Simulation summary

With r2SCAN, we obtain for kesterite Cu2ZnGeS4 (I-4) (temperature: 300) a lattice contribution to the thermal conductivity at 300 K, maximized over direction (Boltzmann equation, r2SCAN functional) of 8.25 W/m-K, a lattice contribution to the thermal conductivity at 300 K (directional average, single isotope per element, r2SCAN + BTE) of 8.32 W/m-K, a Γ_4ph/Γ_total of heat-carrying phonons at 300 K (r2SCAN, BTE) of 12.1 %, a mean free path above which phonons carry half of the heat at 300 K (Boltzmann transport, r²SCAN) of 155.1 nm, a κ_lat along the a axis at 300 K from the phonon Boltzmann equation in r2SCAN of 8.24 W/m-K and a κ_L along b at 300 K (r2SCAN, phonon BTE) of 8.24 W/m-K.
Calculations on BeSiSb₂ (No. 122) with r2SCAN yield a lattice contribution to the thermal conductivity at 300 K, maximized over direction (Boltzmann equation, r2SCAN functional) of 82.67 W/m-K.
With r2SCAN+rVV10, we obtain for ZnAlSbSe (No. 160) a lattice contribution to the thermal conductivity at 300 K, maximized over direction (Boltzmann equation, r2SCAN functional) of 9.97 W/m-K.
Calculations on PbSb2O6-type SrSb2O6 (P-31m) with r2SCAN yield a lattice contribution to the thermal conductivity at 300 K, maximized over direction (Boltzmann equation, r2SCAN functional) of 12.99 W/m-K.
Calculations on chalcopyrite copper aluminum ditelluride with r2SCAN yield a lattice contribution to the thermal conductivity at 300 K, maximized over direction (Boltzmann equation, r2SCAN functional) of 9.90 W/m-K.
Calculations on Be₂TeS (No. 122) with r2SCAN yield a lattice contribution to the thermal conductivity at 300 K, maximized over direction (Boltzmann equation, r2SCAN functional) of 34.62 W/m-K.
Calculations on CuHg₂AlS₄ (No. 121) (temperature: 300) with r2SCAN+rVV10 yield a lattice contribution to the thermal conductivity at 300 K, maximized over direction (Boltzmann equation, r2SCAN functional) of 1.03 W/m-K, a lattice contribution to the thermal conductivity at 300 K (directional average, single isotope per element, r2SCAN + BTE) of 0.86 W/m-K, a Γ_4ph/Γ_total of heat-carrying phonons at 300 K (r2SCAN, BTE) of 35.7 %, a mean free path above which phonons carry half of the heat at 300 K (Boltzmann transport, r²SCAN) of 4.2 nm, a κ_lat along the a axis at 300 K from the phonon Boltzmann equation in r2SCAN of 1.03 W/m-K and a κ_L along b at 300 K (r2SCAN, phonon BTE) of 1.03 W/m-K.
With r2SCAN, we obtain for Na₂Ti₆O₁₃ (sodium hexatitanate) (No. 12) a lattice contribution to the thermal conductivity at 300 K, maximized over direction (Boltzmann equation, r2SCAN functional) of 2.54 W/m-K.
With r2SCAN+rVV10, we obtain for ZnBeTe2 (I-42d) (temperature: 300) a lattice contribution to the thermal conductivity at 300 K, maximized over direction (Boltzmann equation, r2SCAN functional) of 17.23 W/m-K, a lattice contribution to the thermal conductivity at 300 K (directional average, single isotope per element, r2SCAN + BTE) of 17.80 W/m-K, a Γ_4ph/Γ_total of heat-carrying phonons at 300 K (r2SCAN, BTE) of 9.4 %, a mean free path above which phonons carry half of the heat at 300 K (Boltzmann transport, r²SCAN) of 204.5 nm, a κ_lat along the a axis at 300 K from the phonon Boltzmann equation in r2SCAN of 17.23 W/m-K and a κ_L along b at 300 K (r2SCAN, phonon BTE) of 17.23 W/m-K.
With r2SCAN, we obtain for stannite-type copper magnesium tin sulfide a lattice contribution to the thermal conductivity at 300 K, maximized over direction (Boltzmann equation, r2SCAN functional) of 5.94 W/m-K.
Calculations on Ba2OTe (P4/nmm) with r2SCAN yield a lattice contribution to the thermal conductivity at 300 K, maximized over direction (Boltzmann equation, r2SCAN functional) of 3.14 W/m-K.
In experiments on HfPtSn (F-43m), the thermal conductivity is 14.9 W/(m K) (half-Heusler, 298 K). With r2SCAN+rVV10, we obtain for HfPtSn (No. 216) (temperature: 300, grain: 20) a lattice contribution to the thermal conductivity at 300 K, maximized over direction (Boltzmann equation, r2SCAN functional) of 18.42 W/m-K, a lattice contribution to the thermal conductivity at 300 K (directional average, single isotope per element, r2SCAN + BTE) of 19.06 W/m-K, a Γ_4ph/Γ_total of heat-carrying phonons at 300 K (r2SCAN, BTE) of 6.0 %, a mean free path above which phonons carry half of the heat at 300 K (Boltzmann transport, r²SCAN) of 52.9 nm, a κ_lat along the a axis at 300 K from the phonon Boltzmann equation in r2SCAN of 18.42 W/m-K and a κ_L along b at 300 K (r2SCAN, phonon BTE) of 18.42 W/m-K.
Calculations on MgAl2S4 (Fd-3m) with r2SCAN yield a lattice contribution to the thermal conductivity at 300 K, maximized over direction (Boltzmann equation, r2SCAN functional) of 10.59 W/m-K.
Calculations on InSiTe₃ (No. 162) with r2SCAN+rVV10 yield a lattice contribution to the thermal conductivity at 300 K, maximized over direction (Boltzmann equation, r2SCAN functional) of 2.47 W/m-K.
With r2SCAN, we obtain for KHo₂CuSe₄ (No. 63) a lattice contribution to the thermal conductivity at 300 K, maximized over direction (Boltzmann equation, r2SCAN functional) of 2.87 W/m-K.
With r2SCAN, we obtain for MgHgZn₂S₄ (No. 121) a lattice contribution to the thermal conductivity at 300 K, maximized over direction (Boltzmann equation, r2SCAN functional) of 3.88 W/m-K.
Calculations on AgMgInS₃ (No. 8) with r2SCAN+rVV10 yield a lattice contribution to the thermal conductivity at 300 K, maximized over direction (Boltzmann equation, r2SCAN functional) of 2.43 W/m-K.
Calculations on MgGa₂SiN₄ (No. 121) with r2SCAN yield a lattice contribution to the thermal conductivity at 300 K, maximized over direction (Boltzmann equation, r2SCAN functional) of 88.99 W/m-K.
Calculations on ZnAl₂GeN₄ (No. 31) (temperature: 300) with r2SCAN yield a lattice contribution to the thermal conductivity at 300 K, maximized over direction (Boltzmann equation, r2SCAN functional) of 74.00 W/m-K, a lattice contribution to the thermal conductivity at 300 K (directional average, single isotope per element, r2SCAN + BTE) of 75.08 W/m-K, a Γ_4ph/Γ_total of heat-carrying phonons at 300 K (r2SCAN, BTE) of 2.6 %, a mean free path above which phonons carry half of the heat at 300 K (Boltzmann transport, r²SCAN) of 575.3 nm, a κ_lat along the a axis at 300 K from the phonon Boltzmann equation in r2SCAN of 74.00 W/m-K and a κ_L along b at 300 K (r2SCAN, phonon BTE) of 63.19 W/m-K.
Calculations on Cu2ZnGeTeS3 (P1) (temperature: 300) with r2SCAN+rVV10 yield a lattice contribution to the thermal conductivity at 300 K, maximized over direction (Boltzmann equation, r2SCAN functional) of 7.29 W/m-K, a lattice contribution to the thermal conductivity at 300 K (directional average, single isotope per element, r2SCAN + BTE) of 7.09 W/m-K, a Γ_4ph/Γ_total of heat-carrying phonons at 300 K (r2SCAN, BTE) of 12.7 %, a mean free path above which phonons carry half of the heat at 300 K (Boltzmann transport, r²SCAN) of 146.3 nm, a κ_lat along the a axis at 300 K from the phonon Boltzmann equation in r2SCAN of 6.79 W/m-K and a κ_L along b at 300 K (r2SCAN, phonon BTE) of 7.21 W/m-K.
Calculations on Y₂GeO₅ (yttrium oxyorthogermanate) (No. 15) (temperature: 300) with r2SCAN yield a lattice contribution to the thermal conductivity at 300 K, maximized over direction (Boltzmann equation, r2SCAN functional) of 3.14 W/m-K, a lattice contribution to the thermal conductivity at 300 K (directional average, single isotope per element, r2SCAN + BTE) of 3.04 W/m-K, a Γ_4ph/Γ_total of heat-carrying phonons at 300 K (r2SCAN, BTE) of 8.7 %, a mean free path above which phonons carry half of the heat at 300 K (Boltzmann transport, r²SCAN) of 18.4 nm, a κ_lat along the a axis at 300 K from the phonon Boltzmann equation in r2SCAN of 3.09 W/m-K and a κ_L along b at 300 K (r2SCAN, phonon BTE) of 3.14 W/m-K.
With r2SCAN, we obtain for Zn3Se2S (Cc) a lattice contribution to the thermal conductivity at 300 K, maximized over direction (Boltzmann equation, r2SCAN functional) of 15.59 W/m-K.
With r2SCAN+rVV10, we obtain for Ga₄SiSb₂Te (No. 121) a lattice contribution to the thermal conductivity at 300 K, maximized over direction (Boltzmann equation, r2SCAN functional) of 13.92 W/m-K.
Calculations on BaSrCe₂O₆ (No. 11) with r2SCAN yield a lattice contribution to the thermal conductivity at 300 K, maximized over direction (Boltzmann equation, r2SCAN functional) of 1.76 W/m-K.